Calculated properties

[PBE0-D3(BJ) on r2SCAN+rVV10 geometries] La2Si2O7 in non-crystalline form, reaction Si-O + CH3OH → Si-OCH3 + H-O of one molecule with one Si-O bond, at one 1.66 Å bond picked as typical, with the attacked Si bonded to 4 O, and the leaving O to 2 Si at an angle of 118° to the bond (remark: barely checked against measurements; a learned potential made the glass; other bonds change too; probably about 0.2 eV too low, to judge by coupled cluster on molecules; the search is unsure in glasses with a metal; includes the molecule's move from another atom, where it may react more easily): activation barrier ΔE‡ referenced to the molecule's most stable precursor state at the bond = 1.16 eV
[r2SCAN on r2SCAN+rVV10 geometries] hydroxylated anatase TiO2(001) at a terminal OH coverage of 4.7 nm⁻², surface O atom (bonded to H and 2 Ti; 1.1 Å below the adsorbate-free surface's top heavy atom) beside the adsorbed product of the step O-TiCl3* + H2O → O-TiCl2(OH)* + HCl (earlier: TiCl4 binds at O-H and loses Cl as HCl), coverage 0.78 per nm² (remark: the real surface's full reconstruction is left out; the product may have lower forms): Bader charge on O in the ground state = -1.29 e, O Bader charge (core-hole state, incl. hole charge) = -0.83 e
[r2SCAN+rVV10] α-cristobalite SiO2(101) slab bearing 4.9 single silanols (≡Si-OH) per square nanometer of surface, band of the bend of OH bonded to Hf (2 modes per cell) at the reacting site before the step Hf-O-H* + Zr(NMe2)4 → Hf-O-Zr(NMe2)3* + HNMe2 (earlier: HfCl4 binds at O-H and loses Cl as HCl, then H2O replaces the grafted group's Cl with OH, releasing HCl (three times)), 1.6 nm² cell (remark: not checked against measurements; less sure, as it couples to atoms that were held): integrated IR absorption intensity per cell, polarised along the surface normal = 7.5 km/mol
[binary-encounter-Bethe (BEB) theory on G0W0 levels//ωB97X-D3(BJ)] gaseous BaO, name: barium monoxide (remark: this method missed its lab check; too low, as an outer core shell is left out): maximum total EI cross section = 10.3 Å²
[r2SCAN+rVV10] clean Y2O3(111) surface of the bixbyite phase, ligand transfer O* + NbCl5 → O-NbCl4* + Cl*, which hands Cl to a top Y atom (originally bonded to 5 O), 1.94 nm² cell (remark: not checked against measurements; a higher saddle may lie on the way; the ligand ends on another atom): intrinsic activation energy (relative to the adsorbed reactant) = 1.63 eV, ETS relative to the separated reactants = -2.47 eV, activation energy of the reverse reaction = 1.85 eV
[TASK on r2SCAN+rVV10 geometries] TiN/Al0.67Sc0.33N/TiN stack in short circuit ((0001)-oriented wurtzite film, Ti-terminated (111) electrodes), 8 cation planes thick, ordered alloy with zigzag chains of the rarer cation, rock-salt TiN strained to fit the film, single domain, with 1/3 F added for each outermost cation at its top interface (remark: not checked against measurements; the electrode is strained by up to 5.6%; an interface reacted; a band edge is near the Fermi level in r2SCAN+rVV10, so carriers may spill into the film; such voltages were far off in lab checks, mostly with the wrong sign): built-in potential at zero displacement field (top minus bottom electron barrier) = -0.34 V
[r2SCAN meta-GGA] zinc-blende ZnS (F-43m), Ag on Zn's site next to interstitial H, in its lowest form at each charge (remark: not checked against measurements): lowest principal value of the defect elastic dipole, q = +1, Fermi energy at the valence-band maximum (expansion positive) = 5.1 eV, intermediate principal double-force moment of the defect (elastic dipole, positive = expansive), charge +1, Fermi level at the top of the valence band = 9.3 eV, largest principal elastic dipole component, q = +1, Fermi level referenced to and set at the VBM (positive sign for lattice dilation) = 10.3 eV
[HSE06 hybrid DFT] a Ge dangling bond (backed by two Ge and one Si) near the interface of SiO2 on relaxed Si0.25Ge0.75(001), 0.5 Å into the Si0.25Ge0.75 from interface 2, total charge 0, reaction: Ge• + HCl → Ge-Cl + H (remark: one path at one site in one model; not checked against measurements): initial-state energy relative to the isolated neutral dangling bond and gas-phase HCl = 0.10 eV, FS energy referenced to the separated reactants, neutral dangling bond and gas-phase HCl = 1.30 eV, ΔE_rxn (separated reactants → separated products) = 1.20 eV